r2SCAN+rVV10 gives a shorted parallel-plate capacitor made of (0001)-oriented WZ Al<sub>0.67</sub>Sc<sub>0.33</sub>N and (111)-oriented, titanium-terminated TiN electrodes (8 cation planes thick, ordered alloy with zigzag chains of the rarer cation, rock-salt TiN strained to fit the film, abrupt single-domain model, polarized from bottom to top, with one added N atom in the layer of cation plane 2 from the bottom, one per 55 Å², neutral cell, planes counted from the interface that the polarization points away from) (remark: not checked against measurements; the electrode is strained by up to 5.6%) a DOS at the Fermi level in cation layer 7 of 0.0064 per eV per cation and a DOS at the Fermi level in cation layer 8 of 0.023 per eV per cation. r2SCAN+rVV10 predicts that a ferroelectric o-phase (Pca21) HfO<sub>2</sub> (001) layer between two grounded Mo (110) contacts (8 cation planes thick, bcc Mo strained to fit the film, abrupt single-domain model, polarization counted from cubic fluorite, with 1/2 H added for each outermost cation at its top interface, polarized toward the top interface, planes counted from the interface that the polarization points away from) (remark: not checked against measurements) has a DOS at the Fermi level in cation layer 7 of 0.0071 per eV per cation and a DOS at the Fermi level in cation layer 8 of 0.17 per eV per cation. r2SCAN+rVV10 predicts that a ferroelectric o-phase (Pca21) Hf<sub>0.5</sub>Zr<sub>0.5</sub>O<sub>2</sub> (001) layer between two grounded Mo (110) contacts (8 cation planes thick, ordered alloy, bcc Mo strained to fit the film, abrupt single-domain model, polarization counted from cubic fluorite, with Ru in place of the metal of the electrode's first plane at its top interface, polarized away from the top interface, planes counted from the interface that the polarization points away from) (remark: not checked against measurements) has a DOS at the Fermi level in cation layer 7 of 0.0077 per eV per cation and a DOS at the Fermi level in cation layer 8 of 0.15 per eV per cation.